r2SCAN predicts that amorphous Ni50Ta50 with one Ni atom replaced by Bi (unweighted average over sites) (remark: not checked against measurements; a learned potential made the glass; some hops end in hardly any well; only 1 site gave a value; sites were chosen for an easy hop of the host's atom) has a vacancy-mediated migration barrier into an adjacent Ni vacancy of 2.48 eV.